At the HSE06 level, rhombohedral NaLaHf2O6 (sodium lanthanum hafnium oxide) [R3] shows a calculated lowest direct band-gap energy E_dir of 5.871 eV, a Voigt–Reuss–Hill shear modulus of 78.54 GPa, an isotropic Young's modulus in the Voigt–Reuss–Hill (VRH) scheme of 200.4 GPa, a C11 of 290.1 GPa, a C12 of 117.7 GPa and a C13 of 90.55 GPa. At the rVV10 level, rhombohedral PbAs2Te4 [R-3m] shows a calculated lowest direct band-gap energy E_dir of 0.288 eV. At the PET-OMat-S (machine-learned potential) level, orthorhombic Ga3AsP2 [Cmc2_1] shows a cell volume per atom of 21.8 Å³ per atom. At the r2SCAN level, Ge4SSeTe2 [R-3m] shows a volumetric mass density of 5.759 g/cc, an average nearest-neighbor distance of 2.834 Å, a lattice parameter a of 4.068 Å, a c of 39.63 Å and a mean distance between the germanium site and the 6 closest atoms of 2.874 Å. According to r2SCAN, rhombohedral FeAsF6 [R-3] (remark: not the ground state; without LO-TO splitting) has a highest Γ-point phonon frequency of 555 cm⁻¹. According to PBEsol, trigonal Al4AsSb3 [P3m1] (uniaxially strained by +3% along [0001]) has a strain energy per atom of 7.904 meV/atom and a σ (uniaxial, tension positive) of 3.075 GPa. At the PET-OMAD-S (machine-learned potential) level, PbMg4TeS2Se2 [Cm] shows a cell volume per atom of 22.1 Å³ per atom. At the PBEsol level, ScTiNi4Al2 [P4/mmm] shows a D(E) averaged from about 0.2 eV below to about 0.2 eV above EF of 0.663 states/eV per atom, a Voigt–Reuss–Hill shear modulus of 69.76 GPa, an isotropic Young's modulus in the Voigt–Reuss–Hill (VRH) scheme of 182.7 GPa, a C11 of 273.2 GPa, a C12 of 82.81 GPa and a C13 of 127.7 GPa.